reaction Ru(CH2CHCH2)2(cod)* + O* → Ru(cyclo[CCH2CH2CHCHCH2CH2CH])(CH2CHCH2)2* + OH* on Ru(0001), cod: 1,5-cyclooctadiene
functional: harmonic transition-state theory on optB88-vdW//rev-vdW-DF2
remark: the same calculation in rev-vdW-DF2 missed its lab check on barriers
log10 of the forward reaction rate per site in s⁻¹ at unit coverages and 200 °C: -1.0
log10 of the forward reaction rate per site in s⁻¹ at unit coverages and 300 °C: 1.4
log10 of the forward reaction rate per site in s⁻¹ at unit coverages and 400 °C: 3.2
log10 of the reverse rate constant in s⁻¹ at 300 °C, per site at unit coverages: -11.4

the reaction CH4* → CH3* + H* on Mo(321) precovered with 5.4 C per nm², 1.11 nm² cell
functional: harmonic transition-state theory on RPBE//rev-vdW-DF2
remark: the surface itself rearranges; the layer rearranges into a lower form than its reference; the layer has a lower arrangement that the search missed; counts from the reactant's rearranged layer
log10 of the forward rate constant in s⁻¹ at 200 °C: 9.4
log10 of the forward rate constant in s⁻¹ at 300 °C: 10.0
log10 of the forward rate constant in s⁻¹ at 400 °C: 10.4
log10 of the reverse rate constant in s⁻¹ at 300 °C, per site at unit coverages: 0.1